Simulation summary

boron in the (001) face of silicon at +3 percent strain with the arsenic chemical potential set to Δμ = −0.035 eV by r²SCAN → surface energy per unit area 0.563 J m⁻², chemical potential for surface clearing -0.896 eV, average surface stress f 2.00 N/m, absolute chemical potential offset from the nearest phase boundary 0.80 eV, ΔE_seg 0.119 eV
Si in Ge(001) at −1% strain under Sb at Δμ = −0.05 eV by LDA → surface energy per unit area 0.433 J m⁻², average surface stress f 0.187 N/m, absolute chemical potential offset from the nearest phase boundary 0.62 eV, ΔE_seg 0.0571 eV